[r²SCAN + transition-state theory] interstitial hydrogen in amorphous indium gallium zinc oxide (In:Ga:Zn = 1:1:4), number of atoms: 156, sample index: 2 (remark: a learned potential made the glass; not checked against measurements): H/D diffusivity ratio, DH/DD, at 100 °C = 1.4, H/D diffusivity ratio, DH/DD, at 200 °C = 1.4
[ωB97M-V/SMD//B3LYP-D4 with no outer waters] aqueous [Mn(CH2N5)2(H2O)4], octahedral, sextet, ligand bound by 2 ring N; ligand, in any protonation state: 5-aminotetrazolate: lowest Wiberg bond order from Mn to the ligand's ring N = 0.20, highest Wiberg bond order from Mn to the ligand's ring N = 0.21, lowest Mn–H2O bond order (Wiberg) = 0.13, largest Mn–water Wiberg bond order = 0.14
[DFT (PBEsol)] cubic scandium mononitride (ScN) in Fm-3m, fully relaxed (111)[11-2] shear deformation: τ_true at shear strain γ = 1.4% = 2.31 GPa, τ_true at shear strain γ = 3.5% = 5.81 GPa, τ_true at shear strain γ = 7% = 11.6 GPa
[DFT (PBEsol)] clean Mo(110) surface, band of the W-F stretch of F bonded to W (one mode per cell) at the reacting site after the step WF6 → WF5* + F*, in-plane cell area of 1.1 nm² (remark: such values missed their lab check in r2SCAN+rVV10; the product may have lower forms): ω_harm = 608 cm-1
[r²SCAN+rVV10] bulk CoO in Fm-3m, etch reaction CoO(s) + 2 CF3COOH(g) → Co(CF3COO)2(g) + H2O(g): energy change of the overall reaction per etched atom = 1.14 eV
[LAK ΔSCF on r²SCAN geometries] amorphous In-Ga oxide (In:Ga = 1:2), In atom (neighbours O at 2.07, 2.13, 2.13, 2.14 and 2.27 Å; nearest metal Ga at 3.04 Å), defect-free, quenched sample 7 (remark: not checked against measurements; a learned potential made the glass): In 3d core-level binding energy shift relative to the In average in the defect-free film = -0.10 eV
[PBEsol on HSE06 geometries] monoclinic hafnia, titanium at the hafnium position complexed with lutetium at the hafnium position, charge 0, spin 1/2, about C1 symmetry, nucleus: Lu with 7 O at 2.14 to 2.33 Å, part of the defect, 3.91 Å from the atom with the most spin: site spin magnetisation (Voronoi-cell integration) = 0.003 electrons
[binary-encounter-Bethe (BEB) theory on Hartree-Fock orbitals with an ωB97M-V threshold] gaseous SiCl3(O2CH), name: trichloro(formato)silane (remark: this method missed its lab check): maximum total electron-impact ionization cross section = 14.9 Å²
[PBEsol on HSE06 geometries] zircon-type ZrSiO4, phosphorus at the silicon position complexed with aluminum at the silicon position, charge +1, spin 1/2, about Cs symmetry, nucleus: O with 1 Al at 1.81 Å and 2 Zr at 2.23 to 2.34 Å, with the most spin: ¹⁷O isotropic hyperfine coupling constant = -18.4 MHz, axial component of the ¹⁷O hyperfine tensor, (A∥ − A_iso)/2 = -71.8 MHz, ¹⁷O quadrupolar coupling constant CQ = -7.03 MHz, site spin magnetisation (Voronoi-cell integration) = 0.495 electrons
[PBEsol ΔSCF on r²SCAN+rVV10 geometries] bare GaAs(110), surface Ga atom (bonded to 3 As, and to O of the adsorbate; 0.4 Å below the adsorbate-free surface's top heavy atom) beside intact adsorbed hexafluoroacetylacetone (enol), coverage 0.74 per nm² (remark: its lab check passed, but had no case like this; its calibration, in a metal, may not carry over): Ga 2p3/2 core ionization energy (relative to the vacuum level of the surface with no adsorbate, calibrated using one experimental peak) = 1121.67 eV
[ωB97X-D3(BJ)] saddle point of the gas-phase ReF6 + HN(CH3)2 → Re(N(CH3)2)F5 + HF protolysis step, on the doublet potential energy surface: length of the forming H–F bond = 1.04 Å, Mayer bond order of the forming H-F bond = 0.68
[ωB97M-V//ωB97X-D3(BJ)] gas-phase ion-pair formation e⁻ + AlMe2(hmds) → AlMe2⁺ + hmds⁻ + e⁻, hmds: bis(trimethylsilyl)amido (remark: not checked against measurements): Eth (thermochemical, 0 K) = 8.36 eV
[HSE06 ΔSCF on r²SCAN+rVV10 geometries] hydroxylated α-Al2O3(0001) slab carrying 15.3 bridging OH groups per square nanometer of surface, surface O atom (bonded to H and 2 Al, and to Al of the adsorbate; 0.1 Å above the adsorbate-free surface's top heavy atom) beside the adsorbed product of the step (O)2AlCl* + H2O → (O)2Al(OH)* + HCl (earlier: AlCl3 monomer binds at O-H and loses Cl as HCl, then the grafted group loses Cl as HCl to another O-H), 0.73 nm⁻² coverage (remark: its lab check passed, but had no case like this; the product may have lower forms): O 1s core ionization energy (relative to the vacuum level of the surface with no adsorbate, calibrated using one experimental peak) = 536.99 eV, ΔEB(O 1s) relative to the substrate line = 2.83 eV
[PBE0-D3(BJ)/SMD//B3LYP-D4] the aqueous cleavage of the Si-Ge bond of SiH2(GeH3)-GeH3 (a cluster model of SiGe) by F⁻, 4 further explicit waters, etchant at 1 mol/L, associative path (remark: this method missed its lab check; no saddle was found, so a constrained structure stands in for it): ΔG(isolated reactants → transition state 2) for cleavage of the Si–Ge bond at 25 °C = 77.5 kJ/mol, relative Gibbs energy of the third transition state (Si-O bond formation, 25 °C, separated reactants = 0) = 79.4 kJ/mol
[RPBE on r²SCAN+rVV10 geometries] short-circuited TiN(111)/Al0.67Sc0.33N(0001)/TiN(111) capacitor with a wurtzite film and Ti-terminated electrodes, 8 cation planes thick, ordered alloy with zigzag chains of the rarer cation, rock-salt TiN strained to fit the film, abrupt single-domain model, with Al in place of all the outermost cations at its top interface, polarized toward the top interface (remark: not checked against measurements; the electrode is strained by up to 5.6%): Φn(top interface) − Φn(stoichiometric top interface) = -0.10 eV
[RPBE on r²SCAN+rVV10 geometries] ferroelectric orthorhombic (Pca2_1) ZrO2(111) sandwiched between short-circuited Ag(111) electrodes, monodomain ferroelectric 6 cation layers thick, fcc Ag strained to be commensurate with it, sharp interfaces, zero of polarization at cubic fluorite (remark: the same calculation in r2SCAN+rVV10 missed its lab check; the electrode is strained by up to 6.2%; includes any change in the interface's bonding): ferroelectric modulation of the electron barrier height (polarisation away from minus towards the electrode) = 0.45 eV
[r²SCAN+rVV10] wurtzite ZnO doped with 8.33% Cd on the cation sites, (0001) film, biaxial strain ε = +2%, one quasi-random cation arrangement in a Zn44Cd4O48 cell (remark: not checked against measurements): a-axis lattice parameter = 3.322 Å, c-axis lattice parameter = 5.111 Å
[r²SCAN on HSE06 geometries] m-zirconium dioxide, hafnium at the zirconium position complexed with carbon at the oxygen position, charge -1, spin 1/2, on the O site with 4 Zr at a mean 2.21 Å, about C1 symmetry, nucleus: O with 2 Zr at 2.05 to 2.06 Å and 1 Hf at 2.16 Å, 2.95 Å from the atom with the most spin (remark: this charge is never the stable one; in a test radical the isotropic part was over 25% off the all-electron value): ¹⁷O isotropic hyperfine coupling constant = -7.64 MHz, axial component of the ¹⁷O hyperfine tensor, (A∥ − A_iso)/2 = -3.60 MHz
[HSE06 on r²SCAN geometries] an extra Al atom in amorphous Si4O5N2, charge 0, mean over cells (remark: not checked against measurements; a learned potential made the glass; charge or spin leaves the guest in some cells; a lower path may be missing): barrier to diffuse 10 Å from its lowest-energy site = 3.21 eV
[PBEsol on HSE06 geometries] aluminum nitride (AlN), yttrium at the aluminum position complexed with magnesium at the aluminum position, charge 0, spin 1/2, about Cs symmetry, nucleus: N with 2 Al at 1.87 to 1.88 Å, 1 Mg at 2.12 Å and 1 Y at 2.17 Å, with the most spin: isotropic ¹⁴N hfcc = 15.0 MHz, ¹⁴N dipolar HFCC A_dip (A∥ = A_iso + 2A_dip) = 22.7 MHz, quadrupolar coupling constant CQ for nitrogen-14 = 3.31 MHz, site spin magnetisation (Voronoi-cell integration) = 0.486 electrons
[PBEsol ΔSCF on r²SCAN+rVV10 geometries] β-Si3N4(0001) with 6.0 NH2 and 6.0 NH per nm², F atom (bonded to C; 2.2 Å above the adsorbate-free surface's top heavy atom; one of 3 alike) of intact adsorbed hexafluoroacetylacetone (enol), coverage 0.67 per nm² (remark: not checked against measurements; at best metastable, as a reacted form is lower): core-level F 1s binding-energy shift (relative to F bonded to C in gaseous Hhfac, F-C 1.35 Å) = -3.16 eV
[HSE06 ΔSCF on r²SCAN geometries] BN in F-43m, Be on B's site next to O on N's site, charge 0, atom: N with 3 B at 1.52 to 1.54 Å and 1 Be at 1.63 Å, 1.6 Å from the defect (remark: such values missed their lab check): N 1s core-level shift relative to the perfect crystal = -0.95 eV
[DD-r²SCAN + one-dimensional multiphonon theory with HSE06 coupling] rutile germania in P42/mnm, vacant oxygen site, net magnetization 1 μB (q = +1), 0 μB (q = 0) (remark: one charge is never the lowest (negative U); other routes probably dominate; depends on where the coupling is taken; such values missed their lab check badly, and real capture can be far faster): σp (direct multiphonon, 300 K, q = 0) = 2.5e-24 cm²
[DFT (r2SCAN)] NbN in P-6m2, F trapped at a vacancy of Nb (remark: not checked against measurements): log₁₀ cv for 50% F trapping at 100 °C (cv in vacancies per host atom) = -38.1, log₁₀ cv for 50% F trapping at 400 °C (cv in vacancies per host atom) = -21.6, log₁₀ cv for 50% F trapping at 800 °C (cv in vacancies per host atom) = -13.9